With MEAM (force field), we obtain for the Cr-Co compound CrCo [R-3m] an energy relative to the P4/mmm structure of -23.42 meV/atom.
With DFT-PBEsol, we obtain for the Th-Pb compound ThPb [R-3m] an energy relative to the P4/mmm structure of 101.2 meV/atom.
Calculations on the Co-Ni compound CoNi [R-3m] with r2SCAN+SOC (remark: doubtful: it includes the strain energy of another functional's geometry) yield an energy relative to the P4/mmm structure of 24.03 meV/atom.
With SCAN, we obtain for Ba2SnTiO6 [Fm-3m] an energy relative to the P4/mmm structure of -7.67 meV/atom.
Calculations on the U-Sn compound USn [I41/amd] with DFT (LDA) (remark: doubtful: it includes the strain energy of another functional's geometry) yield an energy relative to the P4/mmm structure of 13.06 meV/atom.
With TPSS, we obtain for the Ru-Cu-Zn compound RuCuZn2 [R-3m] (remark: doubtful: it includes the strain energy of another functional's geometry) an energy relative to the P4/mmm structure of 121.0 meV/atom.